According to v2-sregTM, titanium-site tungsten in Ti3Se4 [#176] (1 in 12) (remark: doubtful: the average over energy may be far from the value at the Fermi level itself, and can even change the other way) has an electronic DOS in a window of about ±0.4 eV centered on the Fermi energy of 0.615 states/eV per atom.
At the HSE06 hybrid DFT level, germanium-site arsenic in Hf3Ru4Ge [#47] (1 in 4) shows an electronic DOS in a window of about ±0.4 eV centered on the Fermi energy of 0.185 states/eV per atom.
According to r2SCAN meta-GGA, the (11-20) facet of BaPtBi [#194] (7.0 Å film) has an electronic DOS in a window of about ±0.4 eV centered on the Fermi energy of 0.991 states/eV per atom.
According to r²SCAN+rVV10, Y21Se13Cl [#143] has an electronic DOS in a window of about ±0.4 eV centered on the Fermi energy of 0.659 states/eV per atom.
According to HSE12s, palladium-site platinum in YPd2Si2 [#139] (10% Pt) has an electronic DOS in a window of about ±0.4 eV centered on the Fermi energy of 0.358 states/eV per atom.
At the BLYP level, IrCoNi2Al4 [I4mm] shows an electronic DOS in a window of about ±0.4 eV centered on the Fermi energy of 0.488 states/eV per atom.
According to OFR2, a neutral vacancy on the palladium sublattice in Sc3Pd2 [#148] (30-atom cell) has an electronic DOS in a window of about ±0.4 eV centered on the Fermi energy of 1.095 states/eV per atom.
According to DFT (PBEsol), hafnium-site lithium in Hf2Si [#140] (1 in 16) has an electronic DOS in a window of about ±0.4 eV centered on the Fermi energy of 0.611 states/eV per atom.
At the DFT (PBEsol) level, Sc2TeSe [#166] shows an electronic DOS in a window of about ±0.4 eV centered on the Fermi energy of 0.562 states/eV per atom.
According to LAK, ZrNb4TaGe4 [P4/m] (remark: doubtful: the average over energy may be far from the value at the Fermi level itself, and can even change the other way) has an electronic DOS in a window of about ±0.4 eV centered on the Fermi energy of 0.456 states/eV per atom.
At the HSE06 hybrid DFT level, a neutral vacancy on the indium sublattice (10-fold site) in Zr2In9 [#147] (33-atom cell) shows an electronic DOS in a window of about ±0.4 eV centered on the Fermi energy of 0.342 states/eV per atom.
According to BEEF-vdW, MgRh4Zn2In [#123] has an electronic DOS in a window of about ±0.4 eV centered on the Fermi energy of 0.598 states/eV per atom.
According to HSE12s, tungsten-site zirconium (next to 8 W) in V3W5 [#229] (1 in 20) has an electronic DOS in a window of about ±0.4 eV centered on the Fermi energy of 0.642 states/eV per atom.
At the DFT (PBEsol) level, antimony-site bismuth (9-fold site) in BaPd6Sb4 [#187] (1 in 12) shows an electronic DOS in a window of about ±0.4 eV centered on the Fermi energy of 0.481 states/eV per atom.
At the DFT (PBEsol) level, a neutral vacancy on the ruthenium sublattice (14-fold site) in Hf3Ru4Al [#166] (32-atom cell) shows an electronic DOS in a window of about ±0.4 eV centered on the Fermi energy of 0.429 states/eV per atom.
At the optB88-vdW level, rhodium-site platinum (12-fold site) in LaRh6Sn4 [#187] (1 in 18) shows an electronic DOS in a window of about ±0.4 eV centered on the Fermi energy of 0.490 states/eV per atom.
At the r²SCAN+SOC level, In substituting for Bi (next to 8 Bi and 4 Ca) in CaLaBi6 [P4/mmm] (1 in 24) shows an electronic DOS in a window of about ±0.4 eV centered on the Fermi energy of 0.579 states/eV per atom.
According to r²SCAN+SOC, a neutral In-on-Ag antisite in Au2AgIn2Sn [P-4m2] (24-atom cell) (remark: doubtful) has an electronic DOS in a window of about ±0.4 eV centered on the Fermi energy of 0.318 states/eV per atom.
According to M11-L, copper-site silver (site 1 of 2) in Hf2Cu3Ga [#69] (16.7% Ag) has an electronic DOS in a window of about ±0.4 eV centered on the Fermi energy of 0.626 states/eV per atom.
At the HSE12s level, a neutral Ge vacancy (site 1 of 3) in La2Pd3RuGe4 [P-4m2] (30-atom cell) shows an electronic DOS in a window of about ±0.4 eV centered on the Fermi energy of 0.392 states/eV per atom.
According to vdW-DF-C09, a neutral vacancy on the bismuth sublattice in Mg8Bi [#139] (72-atom cell) has an electronic DOS in a window of about ±0.4 eV centered on the Fermi energy of 0.407 states/eV per atom.
According to DFT-LDA, Pt substituting for Ir in Sr2IrCoSi2 [P-4m2] (1 in 4) has an electronic DOS in a window of about ±0.4 eV centered on the Fermi energy of 0.555 states/eV per atom.
At the r2SCAN meta-GGA level, Zr substituting for Al in A15 Mo3Al [Pm-3n] (1 in 8) shows an electronic DOS in a window of about ±0.4 eV centered on the Fermi energy of 0.464 states/eV per atom.
According to DFT (PBEsol), Ti5V3C2N2 [#8] has an electronic DOS in a window of about ±0.4 eV centered on the Fermi energy of 0.571 states/eV per atom.
According to DFT (PBEsol), tin-site germanium in SrAuZn2Sn [#107] (20% Ge) has an electronic DOS in a window of about ±0.4 eV centered on the Fermi energy of 0.351 states/eV per atom.
At the SOGGA11 level, BaCa2Al [#11] shows an electronic DOS in a window of about ±0.4 eV centered on the Fermi energy of 0.958 states/eV per atom.
According to DFT (PBEsol), NbMo2Pt4Al4 [#8] (remark: doubtful: the average over energy may be far from the value at the Fermi level itself, and can even change the other way) has an electronic DOS in a window of about ±0.4 eV centered on the Fermi energy of 0.599 states/eV per atom.
According to DFT (PBEsol), Sr2CuNi3Sb4 [#21] has an electronic DOS in a window of about ±0.4 eV centered on the Fermi energy of 0.490 states/eV per atom.
At the BEEF-vdW level, a neutral O interstitial in TiNbPdZn [P4mm] (32-atom cell) shows an electronic DOS in a window of about ±0.4 eV centered on the Fermi energy of 0.754 states/eV per atom.
At the AM05 level, a neutral Cu-on-U antisite in UCu5 [F-43m] (24-atom cell) shows an electronic DOS in a window of about ±0.4 eV centered on the Fermi energy of 1.261 states/eV per atom, a spin polarization near the Fermi level of 57.73 % and a maximum local spin moment of 1.574 μB.
According to r2SCAN meta-GGA, Ga substituting for Ge (site 2 of 3) in Ti3Nb3Ge4 [C2] (1 in 12) has an electronic DOS in a window of about ±0.4 eV centered on the Fermi energy of 0.427 states/eV per atom.
At the SOGGA level, magnesium-site silver in MgSc2Au [#123] (12.5% Ag) shows an electronic DOS in a window of about ±0.4 eV centered on the Fermi energy of 0.772 states/eV per atom.